Simulation summary

At the r²SCAN+D3(BJ)+SOC level, a (110) slab of cubic MgHfPtZn in F-43m, No. 216 (4.5 Å thick) (remark: doubtful: it includes the strain energy of another functional's geometry) shows a surface energy γ of 1.76 J/m^2.

At the MACE-MPA-0 (machine-learned potential) level, tetragonal Ti2MoAl in P4/mmm, No. 123 shows an enthalpy of formation of -0.34 eV atom⁻¹.

At the vdW-DF-C09 level, Lu substituting for Mo in 2H-MoTe2 in P63/mmc (1 in 8) shows a computed gap between the highest occupied and lowest unoccupied levels of 0.000 eV.

At the HSE06 level, the (10-10) surface of Sc6AgTe2 in P-62m (6.7 Å film) (remark: doubtful: it includes the strain energy of another functional's geometry) shows a surface energy γ of 0.91 J/m^2.